Calculated properties

AlCaB₃O₇ [Cmme] was studied in HSE06, where its theoretical E_g equals 7.26 eV. the Ca-Ni-In compound CaNiIn₄ [Cmcm] was studied in r2SCAN, where its mass density equals 6.90 g/cm³, its energy relative to competing phases equals 14 meV atom⁻¹, its E_coh equals 3.10 eV per atom and its density of states at the Fermi level equals 0.33 per eV per atom. Within derived from perturbation theory for the dielectric response (r2SCAN), the palladium hafnium telluride PdHfTe₂ [P3m1] is found to have a greatest of the three principal refractive indices of 3.55 and an average Born effective charge of Pd of -1.49 e. Within rev-vdW-DF2, ReNCl4 [I4] is found to have a mean atomic volume of 22.6 Å3/atom. Within r2SCAN, ordered LiNi₂Ge₀.₅Si₀.₅ [P4/mmm] is found to have a mean atomic volume of 10.7 Å3/atom. Within r2SCAN+U, the lithium vanadium oxide LiVO₂ [I4₁/amd] is found to have a theoretical E_g of 0.52 eV. Within r2SCAN, the titanium boride Ti₃B₂ [P4/mbm] is found to have a highest magnetic moment on any atom of 0.87 μ_B, a saturation magnetization of 0.00 T, an absolute value of the spin polarization at E_F of 0.0 % and a ferromagnetic stabilization energy relative to the lowest competing magnetic order of -9 meV per magnetic atom. the barium yttrium copper selenide BaYCuSe₃ [Cmcm] was studied in r2SCAN+rVV10, where its mass density equals 5.73 g/cm³, its energy relative to competing phases equals -60 meV atom⁻¹ and its E_coh equals 4.99 eV per atom.